CH2CCHC(CH2)OH–NiSi(010) adsorption system (nickel/silicon surface termination, Miller indices in the b < a < c setting) by r²SCAN+rVV10//rev-vdW-DF2 (remark: the same calculation in rev-vdW-DF2 missed its lab check) → adsorption energy E_ads (negative = bound) -3.99 eV, formation energy referenced to gas-phase CH4, H2O and H2 4.63 eV
Al4Sb3As (space group P-43m), Re on Al's site, an ordered alloy by r²SCAN+rVV10 (remark: this charge state isn't settled) → nearest-neighbour Re–As distance, charge state +1 2.44 angstrom, off-center distance of the Re dopant, charge state +1 0.09 angstrom